According to DFT-r2SCAN, an oxygen–hafnium divacancy in baddeleyite-type hafnium(IV) oxide (3-fold Hf-coordinated O site, mean distance 2.08 Å, total magnetic moment 1 μB for q = -1 and 0 μB for q = -2) (remark: one charge is never the lowest (negative U); such energies were too low in their lab check) has an Eem^vert (e⁻ capture, initial q = -1) of 2.39 eV. According to DD-r²SCAN, N on O's site in anatase TiO2 [I41/amd] (net spin 1 μB at charge 0 and 0 μB at charge -1) (remark: one charge is never the lowest (negative U); the host also self-traps holes; such values missed their lab check) has a vertical luminescence energy for valence-band hole capture, initial defect charge -1 of 0.77 eV and a vertical valence-band-to-defect transition energy, initial charge 0 of 3.10 eV. According to DD-r²SCAN, a gallium-on-arsenic antisite in GaAs (gallium monoarsenide) (total magnetic moment 0 μB for q = 0 and 1 μB for q = -1) (remark: the spin is unsure; such values missed their lab check) has an Eem^vert (e⁻ capture, initial q = 0) of 0.65 eV, a vertical electron photoionization energy of the defect in charge state -1 of 1.09 eV, a vertical luminescence energy for valence-band hole capture, initial defect charge -1 of 0.26 eV and a vertical valence-band-to-defect transition energy, initial charge 0 of 0.70 eV. At the DFT-r2SCAN level, the complex formed by a vacancy on the carbon sublattice and a nitrogen-for-carbon substitution in 4H-carborundum (hk configuration on the C sublattice, M = 0 μB (q = +1) and 1 μB (q = 0), metastable geometry in the +1 charge state) (remark: such energies were too low in their lab check) shows an Eem^vert (e⁻ capture, initial q = +1) of 0.79 eV, a vertical electron photoionization energy of the defect in charge state 0 of 1.87 eV, a vertical luminescence energy for valence-band hole capture, initial defect charge 0 of 0.74 eV and a vertical valence-band-to-defect transition energy, initial charge +1 of 1.82 eV. At the DFT-r2SCAN level, the complex formed by interstitial fluorine and a nitrogen-for-oxygen substitution in low quartz (silicon(IV) oxide) (total magnetic moment 1 μB for q = +1 and 0 μB for q = 0) (remark: such energies were too low in their lab check) shows an Eem^vert (e⁻ capture, initial q = +1) of 4.21 eV and a vertical valence-band-to-defect transition energy, initial charge +1 of 2.39 eV. At the HISS level, Sb on Ga's site in zinc-blende GaP [F-43m] (net spin 1 μB at charge +1 and 0 μB at charge 0) (remark: such values missed their lab check) shows an Eem^vert (e⁻ capture, initial q = +1) of 0.60 eV, a vertical electron photoionization energy of the defect in charge state 0 of 1.17 eV, a vertical luminescence energy for valence-band hole capture, initial defect charge 0 of 1.37 eV and a vertical valence-band-to-defect transition energy, initial charge +1 of 1.94 eV. According to DD-r²SCAN, a nickel-for-silicon substitution in Si2N2O (disilicon dinitride oxide) [Cmc2_1] (total magnetic moment 5 μB for q = +1 and 4 μB for q = 0) (remark: the spin is unsure; such values missed their lab check) has an Eem^vert (e⁻ capture, initial q = +1) of 5.64 eV, a vertical electron photoionization energy of the defect in charge state 0 of 7.65 eV, a vertical luminescence energy for valence-band hole capture, initial defect charge 0 of 0.39 eV and a vertical valence-band-to-defect transition energy, initial charge +1 of 2.40 eV. At the DD-r²SCAN level, a carbon-for-oxygen substitution in monoclinic zirconium(IV) oxide (oxygen site having 3 zirconium neighbours, mean distance 2.09 Å, excess of spin-up over spin-down worth 1 μB at charge +5 and 0 μB at charge +4, charge +4 relaxed to a metastable form) (remark: it has rearranged away from the named sites; one charge is never the lowest (negative U); the host also self-traps holes; such values missed their lab check) shows a vertical luminescence energy for valence-band hole capture, initial defect charge +4 of 1.27 eV and a vertical valence-band-to-defect transition energy, initial charge +5 of 4.82 eV. According to HISS, the complex formed by a vacancy on the indium sublattice and an aluminum-for-zinc substitution in InGaZnO4 (indium gallium zinc oxide) [P2/m] (with an ordered cation distribution, In sublattice site surrounded by 6 O at 2.19 Å on average, net spin moment 1 μB when the charge is +1 and 2 μB when it is 0, in a metastable geometry when it is +1) (remark: the same atoms are lower as another defect; may be a broken-symmetry spin state; one charge is never the lowest (negative U); the spin is unsure; such values missed their lab check) has an Eem^vert (e⁻ capture, initial q = +1) of 1.37 eV and a vertical valence-band-to-defect transition energy, initial charge +1 of 2.68 eV. According to DFT-r2SCAN, an iridium-for-gallium substitution in beta-gallium sesquioxide (6-fold O-coordinated Ga site, mean distance 2.00 Å, total magnetic moment 2 μB for q = +2 and 1 μB for q = +1) (remark: such energies were too low in their lab check) has an Eem^vert (e⁻ capture, initial q = +2) of 1.82 eV. At the HISS level, the complex formed by a vacancy on the nitrogen sublattice and a beryllium-for-gallium substitution in GaN (gallium mononitride) (total magnetic moment 0 μB for q = +2 and 1 μB for q = +1) (remark: one charge is never the lowest (negative U); such values missed their lab check) shows an Eem^vert (e⁻ capture, initial q = +2) of 1.38 eV, a vertical electron photoionization energy of the defect in charge state +1 of 3.51 eV, a vertical luminescence energy for valence-band hole capture, initial defect charge +1 of 0.55 eV and a vertical valence-band-to-defect transition energy, initial charge +2 of 2.68 eV. According to DFT-r2SCAN, a zirconium-for-yttrium substitution in cubic yttrium sesquioxide [Ia-3] (yttrium site having 6 oxygen neighbours, mean distance 2.28 Å, excess of spin-up over spin-down worth 1 μB at charge 0 and 0 μB at charge -1, charge 0 relaxed to a metastable form) (remark: the host also self-traps holes; such energies were too low in their lab check) has a vertical luminescence energy for valence-band hole capture, initial defect charge -1 of 3.48 eV. At the HISS level, interstitial oxygen in AlN (aluminium nitride) (total magnetization (μB): 1 for q = -1, 0 for q = -2, metastable minimum for q = -2) (remark: one charge is never the lowest (negative U); such values missed their lab check) shows an Eem^vert (e⁻ capture, initial q = -1) of 1.18 eV, a vertical electron photoionization energy of the defect in charge state -2 of 4.84 eV, a vertical luminescence energy for valence-band hole capture, initial defect charge -2 of 1.78 eV and a vertical valence-band-to-defect transition energy, initial charge -1 of 5.44 eV. At the DD-r²SCAN level, a germanium-for-aluminum substitution in alpha-aluminum(III) oxide [R-3c] (total magnetic moment 1 μB for q = 0 and 0 μB for q = -1) (remark: one charge is never the lowest (negative U); such values missed their lab check) shows an Eem^vert (e⁻ capture, initial q = 0) of 1.79 eV, a vertical electron photoionization energy of the defect in charge state -1 of 5.50 eV, a vertical luminescence energy for valence-band hole capture, initial defect charge -1 of 4.65 eV and a vertical valence-band-to-defect transition energy, initial charge 0 of 8.36 eV. According to HISS, a rhenium-for-gallium substitution in CuAu-I ordered In0.5Ga0.5As [P-4m2] (total magnetic moment 1 μB for q = +1 and 0 μB for q = 0) (remark: such values missed their lab check) has an Eem^vert (e⁻ capture, initial q = +1) of 0.37 eV, a vertical electron photoionization energy of the defect in charge state 0 of 0.53 eV, a vertical luminescence energy for valence-band hole capture, initial defect charge 0 of 0.41 eV and a vertical valence-band-to-defect transition energy, initial charge +1 of 0.58 eV. According to DFT-HSE06, a boron-vacancy complex in Ge (germanium) (total magnetic moment 1 μB for q = 0 and 0 μB for q = -1) (remark: the spin is unsure; the pair isn't bound at some charges; such energies were too low in their lab check) has an Eem^vert (e⁻ capture, initial q = 0) of 0.51 eV, a vertical electron photoionization energy of the defect in charge state -1 of 0.75 eV and a vertical valence-band-to-defect transition energy, initial charge 0 of 0.28 eV. At the DFT-r2SCAN level, the complex formed by interstitial hydrogen and a carbon interstitial in C (carbon) [Fd-3m] (total magnetic moment 0 μB for q = +1 and 1 μB for q = 0) (remark: such energies were too low in their lab check) shows an Eem^vert (e⁻ capture, initial q = +1) of 3.66 eV, a vertical electron photoionization energy of the defect in charge state 0 of 3.88 eV, a vertical luminescence energy for valence-band hole capture, initial defect charge 0 of 0.48 eV and a vertical valence-band-to-defect transition energy, initial charge +1 of 0.70 eV. According to HISS, a tantalum-for-indium substitution in InP (indium monophosphide) (total magnetic moment 1 μB for q = +1 and 2 μB for q = 0) (remark: such values missed their lab check) has an Eem^vert (e⁻ capture, initial q = +1) of 0.55 eV, a vertical electron photoionization energy of the defect in charge state 0 of 0.84 eV, a vertical luminescence energy for valence-band hole capture, initial defect charge 0 of 0.89 eV and a vertical valence-band-to-defect transition energy, initial charge +1 of 1.18 eV. According to DD-r²SCAN, Al on Si's site next to interstitial C in diamond cubic Si [Fd-3m] (net spin 1 μB at charge 0 and 0 μB at charge -1, in a metastable form at charge -1) (remark: such values missed their lab check) has an Eem^vert (e⁻ capture, initial q = 0) of 0.15 eV, a vertical electron photoionization energy of the defect in charge state -1 of 0.33 eV, a vertical luminescence energy for valence-band hole capture, initial defect charge -1 of 0.81 eV and a vertical valence-band-to-defect transition energy, initial charge 0 of 1.00 eV. At the HISS level, Cu on Mg's site in MgO [Fm-3m] (net spin 2 μB at charge +1 and 1 μB at charge 0) (remark: such values missed their lab check) shows an Eem^vert (e⁻ capture, initial q = +1) of 4.82 eV, a vertical electron photoionization energy of the defect in charge state 0 of 7.41 eV, a vertical luminescence energy for valence-band hole capture, initial defect charge 0 of 0.40 eV and a vertical valence-band-to-defect transition energy, initial charge +1 of 2.99 eV. According to DFT-HSE06, Ti on Zn's site in zinc-blende ZnS [F-43m] (net spin 0 μB at charge +2 and 1 μB at charge +1) (remark: such energies were too low in their lab check) has an Eem^vert (e⁻ capture, initial q = +2) of 2.24 eV, a vertical electron photoionization energy of the defect in charge state +1 of 3.23 eV, a vertical luminescence energy for valence-band hole capture, initial defect charge +1 of 0.15 eV and a vertical valence-band-to-defect transition energy, initial charge +2 of 1.13 eV. According to DFT-r2SCAN, an antimony-for-hafnium substitution in hafnon (hafnium(IV) silicate) (total magnetic moment 0 μB for q = +1 and 1 μB for q = 0) (remark: one charge is never the lowest (negative U); such energies were too low in their lab check) has an Eem^vert (e⁻ capture, initial q = +1) of 2.20 eV, a vertical electron photoionization energy of the defect in charge state 0 of 4.68 eV, a vertical luminescence energy for valence-band hole capture, initial defect charge 0 of 1.31 eV and a vertical valence-band-to-defect transition energy, initial charge +1 of 3.80 eV. At the DD-r²SCAN level, a zirconium–oxygen divacancy in ordered Hf0.5Zr0.5O2 [Pc] (at an O site coordinated by 1 Hf and 2 Zr (mean distance 2.11 Å), magnetic moment 1 μB in charge state +1 and 0 μB in charge state 0, metastable configuration in charge state +1) (remark: such values missed their lab check) shows an Eem^vert (e⁻ capture, initial q = +1) of 3.53 eV and a vertical electron photoionization energy of the defect in charge state 0 of 6.23 eV. At the DFT-HSE06 level, the complex formed by a vacancy on the nitrogen sublattice and a titanium-for-silicon substitution in beta-trisilicon tetranitride [P6_3/m] (nitrogen site having 3 silicon neighbours, mean distance 1.73 Å, excess of spin-up over spin-down worth 0 μB at charge +3 and 1 μB at charge +2, charge +3 relaxed to a metastable form) (remark: one charge is never the lowest (negative U); such energies were too low in their lab check) shows an Eem^vert (e⁻ capture, initial q = +3) of 4.33 eV and a vertical valence-band-to-defect transition energy, initial charge +3 of 1.43 eV.